Simulation summary

At the PBEsol on HSE06 geometries level, a Ti–H defect pair ($\mathrm{Ti_{Al}}$–$\mathrm{H_{i}}$) in w-AlN (charge -2, spin 1, about Cs symmetry, nucleus: Al with 4 N at 1.80 to 1.91 Å, 3.15 Å from the atom with the most spin, mean of 2 alike) (remark: the isotropic part lacks core polarization) shows an isotropic ²⁷Al HFCC of 20.5 MHz and an axial part b of the aluminum-27 hyperfine interaction (A∥ = A$_{iso}$ + 2b) of 0.73 MHz.
At the DD-PBE0 on HSE06 geometries level, a Ca–Zr defect pair ($\mathrm{Ca_{Al}}$–$\mathrm{Zr_{Al}}$) in alpha-Al$_2$O$_3$ (charge +1, spin 1/2, about C1 symmetry, nucleus: Al with 6 O at 1.79 to 2.19 Å, 2.19 Å from the atom with the most spin) (remark: the isotropic part lacks core polarization) shows an isotropic ²⁷Al HFCC of -25.2 MHz and an axial part b of the aluminum-27 hyperfine interaction (A∥ = A$_{iso}$ + 2b) of 0.56 MHz.